Simulation summary

Within scalar-relativistic LDA, a pair of neutral Sr and Ru atoms in vacuum (lowest-energy state found, zero impact parameter, as a function of c.m. collision energy) (remark: not checked against measurements) is found to have a minimum internuclear distance at a collision energy of 1000 eV of 0.659 Å and a minimum internuclear distance at a collision energy of 3000 eV of 0.4691 Å.
Within scalar-relativistic ωB97M-V, a pair of neutral Ne and Pt atoms in vacuum (lowest-energy state found, zero impact parameter, as a function of c.m. collision energy) (remark: not checked against measurements; lacks spin-orbit coupling, which matters here) is found to have a minimum internuclear distance at a collision energy of 1 eV of 1.992 Å, a minimum internuclear distance at a collision energy of 3 eV of 1.701 Å, a minimum internuclear distance at a collision energy of 10 eV of 1.444 Å, a minimum internuclear distance at a collision energy of 30 eV of 1.220 Å and a minimum internuclear distance at a collision energy of 100 eV of 0.970 Å.
Within scalar-relativistic CCSD(T), an isolated pair of neutral H and Se atoms (lowest electronic state found, head-on collision, by centre-of-mass energy) (remark: not checked against measurements) is found to have a minimum internuclear distance at a collision energy of 1000 eV of 0.1684 Å and a minimum internuclear distance at a collision energy of 3000 eV of 0.0873 Å.
a pair of neutral Te and I atoms in vacuum (lowest-energy state found, zero impact parameter, as a function of c.m. collision energy) was studied in scalar-relativistic CCSD(T) (remark: not checked against measurements), where its minimum internuclear distance at a collision energy of 1 eV equals 2.154 Å, its minimum internuclear distance at a collision energy of 3 eV equals 2.056 Å, its minimum internuclear distance at a collision energy of 10 eV equals 1.863 Å, its minimum internuclear distance at a collision energy of 30 eV equals 1.615 Å, its minimum internuclear distance at a collision energy of 100 eV equals 1.297 Å and its minimum internuclear distance at a collision energy of 300 eV equals 1.020 Å.
an isolated pair of neutral Mg and Nb atoms (lowest electronic state found, head-on collision, by centre-of-mass energy) was studied in scalar-relativistic LDA (remark: not checked against measurements), where its minimum internuclear distance at a collision energy of 1000 eV equals 0.4985 Å and its minimum internuclear distance at a collision energy of 3000 eV equals 0.327 Å.
Within scalar-relativistic Hartree-Fock, a pair of neutral As and Rb atoms in vacuum (lowest-energy state found, zero impact parameter, as a function of c.m. collision energy) (remark: not checked against measurements) is found to have a minimum internuclear distance at a collision energy of 1000 eV of 0.616 Å and a minimum internuclear distance at a collision energy of 3000 eV of 0.431 Å.
a pair of neutral Y and Pt atoms in vacuum (lowest-energy state found, zero impact parameter, as a function of c.m. collision energy) was studied in scalar-relativistic ωB97M-V (remark: not checked against measurements; lacks spin-orbit coupling, which matters here), where its minimum internuclear distance at a collision energy of 1 eV equals 1.777 Å, its minimum internuclear distance at a collision energy of 3 eV equals 1.721 Å, its minimum internuclear distance at a collision energy of 10 eV equals 1.594 Å, its minimum internuclear distance at a collision energy of 30 eV equals 1.416 Å and its minimum internuclear distance at a collision energy of 100 eV equals 1.178 Å.
an isolated pair of neutral Y and W atoms (lowest electronic state found, head-on collision, by centre-of-mass energy) was studied in scalar-relativistic MP2 (remark: not checked against measurements), where its minimum internuclear distance at a collision energy of 300 eV equals 0.937 Å and its minimum internuclear distance at a collision energy of 1000 eV equals 0.698 Å.
an isolated pair of neutral In and Hf atoms (lowest electronic state found, head-on collision, by centre-of-mass energy) was studied in scalar-relativistic ωB97M-V (remark: not checked against measurements; lacks spin-orbit coupling, which matters here), where its minimum internuclear distance at a collision energy of 1 eV equals 2.218 Å, its minimum internuclear distance at a collision energy of 3 eV equals 2.062 Å, its minimum internuclear distance at a collision energy of 10 eV equals 1.808 Å, its minimum internuclear distance at a collision energy of 30 eV equals 1.535 Å and its minimum internuclear distance at a collision energy of 100 eV equals 1.228 Å.
an isolated pair of neutral Ca and Ir atoms (lowest electronic state found, head-on collision, by centre-of-mass energy) was studied in scalar-relativistic CCSD(T) (remark: not checked against measurements; lacks spin-orbit coupling, which matters here), where its minimum internuclear distance at a collision energy of 1 eV equals 1.770 Å, its minimum internuclear distance at a collision energy of 3 eV equals 1.672 Å, its minimum internuclear distance at a collision energy of 10 eV equals 1.507 Å, its minimum internuclear distance at a collision energy of 30 eV equals 1.314 Å and its minimum internuclear distance at a collision energy of 100 eV equals 1.071 Å.
an isolated pair of neutral Fe and Ga atoms (lowest electronic state found, head-on collision, by centre-of-mass energy) was studied in scalar-relativistic ωB97M-V (remark: not checked against measurements), where its minimum internuclear distance at a collision energy of 1000 eV equals 0.535 Å and its minimum internuclear distance at a collision energy of 3000 eV equals 0.3808 Å.
Within scalar-relativistic LDA, an isolated pair of neutral Br and Y atoms (lowest electronic state found, head-on collision, by centre-of-mass energy) (remark: not checked against measurements) is found to have a minimum internuclear distance at a collision energy of 1 eV of 1.849 Å, a minimum internuclear distance at a collision energy of 3 eV of 1.789 Å, a minimum internuclear distance at a collision energy of 10 eV of 1.648 Å, a minimum internuclear distance at a collision energy of 30 eV of 1.438 Å, a minimum internuclear distance at a collision energy of 100 eV of 1.143 Å and a minimum internuclear distance at a collision energy of 300 eV of 0.872 Å.